Formula	Space group	Functional	ρ [g/cm³]	Formation energy ΔE_cp relative to the most competing phases [meV/atom]	Atomisation energy per atom [eV/atom]
Sr15Ge16IrO48	No. 121	DFT (r2SCAN)	6.49	146	5.21